Simulation summary

According to rev-vdW-DF2, the band of the Si-H stretch of SiH2 bonded to two Si (the lower in wavenumber of 2 such; one mode per cell) at the reacting site before the step H* + H* → H2(g) (with both atoms from the first of two neighbouring top atoms that aren't dimerised (SiH-H and GeH-H); each site atom also has an outer H) on H-covered Si(001)-2×1 (2.4 nm² cell) has a vibrational frequency in the harmonic approximation of 2091 cm⁻¹.
At the PBEsol at r2SCAN's lattice level, the complex formed by F in an interstitial position and substitutional B on the Si site in α-quartz SiO2 in P3221 (charge -1, C1 symmetry, local vibrational mode: the highest of 4, mainly a stretch of O-B) (remark: its lab check passed, but had no case like this) shows a vibrational frequency in the harmonic approximation of 1358 cm⁻¹.